Computed values

tetragonal Ti2Ru3RhAl2 in P4/mmm, (001) plane strained biaxially by +2%, remaining dimensions unchanged
functional: DFT (PBEsol)
calculated band gap: 0.00 eV

HfZrTi2O8 in P-4m2
functional: DFT (PBEsol)
formation energy: -3.35 eV/atom

niobium
functional: DFT (LDA)
electronic density of states near the Fermi level (within about 0.2 eV): 1.434 states/eV per atom
Fermi velocity averaged over the Fermi surface: 5.883 10⁵ m/s

Ga6AlP7 in R3m, +2% uniaxial strain along [11-20]
functional: DFT (PBE)
a: 3.896 angstrom
cell length c: 66.52 angstrom
crystallographic density Dx: 3.726 g/cm³
mean nearest-neighbour distance: 2.383 angstrom
minimum distance from Al to its nearest neighbors: 2.381 angstrom
distance from aluminum to the furthest atom in its first coordination sphere: 2.397 angstrom